Calculated properties

PBEsol+SOC predicts that MoWCo₃Pt₄ (Cm) has a magnetic moment of 0.30 μB per atom. PBEsol predicts that Fe2IrRh6 (C2/m) has a magnetic moment of 0.59 μB per atom. PBEsol gives the (100) surface of MnCoGa (I4mm) (7.4 Å film) a magnetic moment of 1.52 μB per atom. rVV10 predicts that TaMn₂S₆ (C2/m) (remark: doubtful: the k-mesh, or the interpolation on it, may be too coarse) has a magnetic moment of 0.58 μB per atom. r2SCAN gives KReCl₆ (Fm3̄m) a magnetic moment of 0.25 μB per atom. AM05 predicts that a (10-11) film of Co2PdNi2 (about 9 Å thick (on the ordered crystal's own axes)) has a magnetic moment of 1.02 μB per atom. HSE06 gives Na₃LiNpO₅ (Cm) a magnetic moment of 0.10 μB per atom. HSE06 gives the (010) surface of V2Ti2O7 (C2/m) (4.3 Å film) a magnetic moment of 0.36 μB per atom. PBEsol+SOC predicts that a LiGdO₂(100) slab (Pnma) (11.3 Å thin film) has a magnetic moment of 1.74 μB per atom. SOGGA predicts that a MnFe₂CoNi₂(110) slab (P4/mmm) (3.4 Å thin film) has a magnetic moment of 2.08 μB per atom. r2SCAN+rVV10 gives the (10-10) surface of IrNi (R-3m) (3.8 Å film) a magnetic moment of 0.93 μB per atom. PBEsol gives a BaMnP₂S₈(112̄0) slab (P3̄) (8.7 Å thin film) (remark: doubtful) a magnetic moment of 0.25 μB per atom. r2SCAN gives a (001) film of Mn3P (about 9 Å thick, with V for the outermost Mn) (remark: doubtful) a magnetic moment of 1.08 μB per atom. PBEsol gives a Pt₂PdNi₄(112̄0) slab (R3m) (4.0 Å thin film) a magnetic moment of 0.66 μB per atom. HISS predicts that a Co₂PtNi₈(100) slab (C2/m) (12.3 Å thin film) (remark: doubtful: the cells may be in different spin or electronic states, so their differences needn't come from the stated change) has a magnetic moment of 1.05 μB per atom. HISS predicts that an iron(II) fluoride(110) slab (C2/m) (3.7 Å thin film) (remark: not the ground state) has a magnetic moment of 1.33 μB per atom. r2SCAN+rVV10 predicts that Hf₂Mn₃Fe (P6₃/mmc) has a magnetic moment of 1.56 μB per atom. r2SCAN gives CrRu₅Si₄ (P4/mmm) (remark: not the ground state) a magnetic moment of 0.25 μB per atom. AM05 gives a TaCrAlC(101̄0) slab (P6₃mc) (5.1 Å thin film) a magnetic moment of 0.45 μB per atom. AM05 predicts that the (110) surface of CoPt2Pd2 (I4/mmm) (3.8 Å film) has a magnetic moment of 0.66 μB per atom. HSE12s gives a Mn₂Sn₃O₈(100) slab (C2/m) (10.0 Å thin film) a magnetic moment of 0.77 μB per atom. r2SCAN+D3(BJ) gives VTe₄ (P4/nbm) a magnetic moment of 0.24 μB per atom. r2SCAN+SOC gives a Fe₂NiAs(100) slab (I4/mmm) (3.5 Å thin film) a magnetic moment of 1.67 μB per atom. HISS predicts that a La₂FeAlO₆(100) slab (I4/m) (10.8 Å thin film) (remark: not the ground state) has a magnetic moment of 0.50 μB per atom. PBEsol predicts that Co4Pd (R-3m) has a magnetic moment of 1.39 μB per atom. r2SCAN+rVV10 gives the (10-10) surface of AuCoO2 (R-3m) (8.3 Å film) a magnetic moment of 0.30 μB per atom. HSE06 gives the (110) surface of Ti4CoZn3 (P4/mmm) (6.4 Å film) a magnetic moment of 0.42 μB per atom. PBEsol+SOC predicts that a VPd(100) slab (P4/nmm) (9.2 Å thin film) has a magnetic moment of 0.32 μB per atom. PBEsol predicts that Mn₂NiPd (P4/mmm) has a magnetic moment of 2.16 μB per atom. PBEsol predicts that a GdCuGe(112̄0) slab (P6₃/mmc) (4.2 Å thin film) has a magnetic moment of 2.34 μB per atom. HSE12 gives the (110) surface of TiMoAl4 (Imma) (8.2 Å film) a magnetic moment of 0.13 μB per atom. PBEsol gives the (10-11) surface of Eu2O2S (P-3m1) (8.9 Å film) a magnetic moment of 2.40 μB per atom.